Crystal  Symmetry  Functional  Remark  Net moment [μB/atom]
LiBa2CuN2  P42/mnm, no. 136  r²SCAN+rVV10  -  0.00
Sc4SbS3  R-3m, no. 166  r²SCAN+rVV10  -  0.00
MnFe2B4  Immm, no. 71  r²SCAN+rVV10  -  0.00
γ-brass Cu5Zn8  -  DFT (r2SCAN)  -  0.00
K2PdP2  Cmcm  r²SCAN+rVV10  -  0.00
Pd5B2  C2/c, no. 15  DFT (r2SCAN)  -  0.00
Fe6CoGe  R-3m, no. 166  DFT (r2SCAN)  -  2.15
NdFe3(BO3)4  R32  r²SCAN+U  4f moments left out  0.00
Ba3InO  Imma, no. 74  DFT (r2SCAN)  -  0.16
NiCoS4  P21/c  DFT (r2SCAN)  -  0.17
ZrNbSn  I4/mmm  DFT (r2SCAN)  -  0.00
ScCuSi  P-62m  DFT (r2SCAN)  -  0.00
SrNiO2  Cmcm, no. 63  r²SCAN+U  -  0.00
orthorhombic GeTe  -  HSE06+D3  -  0.00
La3SnTe2  C2/c, no. 15  r²SCAN+rVV10  -  0.00
Ag6Zn7  R-3m  DFT (r2SCAN)  -  0.00
K2Cd3GeAs4  Cm, no. 8  DFT (r2SCAN)  -  0.00
ZnGa2SiAs4  I-42m, no. 121  DFT (r2SCAN)  -  0.00
Fe3Pd4  I4/mmm, no. 139  DFT (r2SCAN)  -  1.55
ferroelectric LiTaO3  R3c  r²SCANh  -  0.00
Sr4Al6O13  I-43m, no. 217  r²SCAN+rVV10  -  0.00
Pb3Sn  P-4m2, no. 115  DFT (r2SCAN)  -  0.00
Zr5Sn2C3  R-3m  DFT (r2SCAN)  -  0.00
Ba2CoO4  Pnma, no. 62  DFT (r2SCAN)  -  0.00
HgAs2  P63/mmc, no. 194  DFT (r2SCAN)  -  0.00
LiBaSbS3  Pbam  DFT (r2SCAN)  -  0.00
BaIr2Ga2  P4/nmm  DFT (r2SCAN)  -  0.00
RbNbSe3  Cmc21  r²SCAN+rVV10  -  0.00
GeSi2Se6  C2/c, no. 15  r²SCAN+rVV10  -  0.00
LiGaTeS  I212121  r²SCAN+rVV10  -  0.00
layered hexagonal MgMoN2  -  DFT (r2SCAN)  -  0.00
Cd4Ge2O7(O3)  Imm2, no. 44  DFT (r2SCAN)  -  0.00